Computed values

1. ordered AlAs$_{0.5}$Sb$_{0.5}$ (P$\bar{4}$m2), -1% biaxial strain in the (001) plane: PBE calculated VBM–CBM gap 0.68 eV
2. Al1 As1 Bi1 P1 (Pmm2): PBE atomic volume 28.3 Å³ per atom
3. Fe1 N1 Ni1 (P4/mmm): PBE atomic volume 9.8 Å³ per atom
4. potassium tetrafluorogallate (KGaF$_{4}$) (I4/mcm), on the lattice of KAuF4: PBE (remark: doubtful) average nearest-neighbor distance 2.007 angstrom, mean Ga-site bond distance (CN = 4) 1.838 angstrom